Formula & Space group & Theory & G-modulus [GPa] & Elastic modulus [GPa] & measured \\
\hline
monoclinic NiNa$_6$O$_4$ & Cc & r2SCAN+U & 20 & 55 & - \\
monoclinic Ni$_3$SiO$_5$ & C2/m & r2SCAN & 99 & 252 & - \\
epsilon-Bi2O3 & Pccn & r2SCAN & 25 & 58 & Bi2O3 (β (tetragonal)): Young's modulus 90 GPa (490 nm film on fused quartz, (021) oriented, nanoindentation) \\
orthorhombic Al$_6$Yb$_2$SrBa$_6$O$_{18}$ & Pnnm & r2SCAN & 52 & 133 & - \\
TiGe7O16 & Cmmm & r2SCAN & 143 & 361 & - \\
orthorhombic MnZn$_3$O$_4$ & Pmn2$_1$ & r2SCAN+U & 36 & 100 & - \\
1T-ZrS$_2$ & - & r2SCAN+rVV10 & 26 & 63 & - \\
rhombohedral Mo$_7$TaHf$_4$ & R$\bar{3}$m & r2SCAN & 72 & 194 & - \\
cubic PbSe$_2$ & Pa$\bar{3}$ & r2SCAN+rVV10 & 8 & 22 & - \\
hexagonal Ga$_2$InPt$_3$ & P6/mmm & PBEsol & 66 & 173 & - \\
tetragonal Al$_2$ZnSiN$_4$ & P$\bar{4}$2m & r2SCAN & 130 & 324 & - \\
rhombohedral RhNa$_9$Si$_6$O$_{18}$ & R3c & r2SCAN+rVV10 & 59 & 149 & - \\
triclinic GeNb$_2$Te$_4$ & P$\bar{1}$ & r2SCAN+rVV10 & 26 & 64 & - \\
rhombohedral NiCoTiScAs$_2$ & R3m & r2SCAN & 86 & 217 & - \\
orthorhombic ZnScHo & Pnma & PBEsol & 34 & 87 & - \\
BaAu11Sn & C2/m & r2SCAN & 17 & 49 & - \\
monoclinic ordered K$_{0.75}$Li$_{0.25}$Si & P2$_1$/c & r2SCAN & 8 & 20 & - \\
tetragonal ordered Na$_{0.5}$Li$_{3.5}$Cu$_2$PbSn & P$\bar{4}$2m & r2SCAN & 32 & 80 & - \\
TlTaO3 & Fd-3m & r2SCAN & 88 & 221 & - \\
orthorhombic Ti$_2$O$_3$ & Pbca & r2SCAN+U & 79 & 209 & Ti2O3 (R-3c): shear modulus 94.5 GPa \\
tetragonal Zr$_4$O$_5$N$_2$ & I4cm & r2SCAN & 115 & 296 & - \\
Ba2Sc2O5 & P4/mmm & r2SCAN & 50 & 132 & - \\
SrPbSeS & P4/mmm & r2SCAN+rVV10 & 30 & 76 & - \\
cubic IrCaP & P2$_1$3 & r2SCAN & 30 & 82 & - \\
monoclinic Nd$_5$CaP$_2$S$_4$ & C2/m & r2SCAN & 52 & 128 & - \\
tetragonal Al$_{2}$BiSb & #122 & r2SCAN+rVV10 & 29 & 74 & - \\
BaLaLuTiO6 & Pc & r2SCAN & 77 & 200 & - \\
Mg3MnO4 & Cmmm & r2SCAN+U & 112 & 274 & - \\
In8AsO8 & Fm-3m & PBEsol & 19 & 53 & - \\
CsYZnTe3 & Cmcm & r2SCAN & 12 & 31 & - \\
trigonal MoB$_2$S$_4$ & P$\bar{3}$m1 & r2SCAN+rVV10 & 41 & 100 & - \\
CaGeO$_3$ garnet & - & r2SCAN & 67 & 172 & CaGeO3 (perovskite, Pnma): shear modulus 109 GPa (isotropic aggregate) \\